| compound | system | theory | remark | quadrupole coupling C_Q of ¹⁷O [MHz] | field-gradient asymmetry η |
|---|---|---|---|---|---|
| amorphous InGaZnO4 generated with a cooling rate of 3 K/ps | O atom (of a hydroxyl; neighbours Ga at 1.95 Å (which has 5 O), In at 2.14 Å (6 O); H at 0.982 Å; 0.98 Å from the defect) at interstitial H (charge +1; as a hydroxyl; nearest metals Ga at 2.3 Å, Ga at 2.7 Å, In at 2.8 Å, Zn at 2.9 Å and In at 3.0 Å) | LAK on r2SCAN geometries | such values missed their lab check; a learned potential made the glass; includes a lasting rearrangement of the glass; the sign means little, as η is near 1 | -5.77 | 0.90 |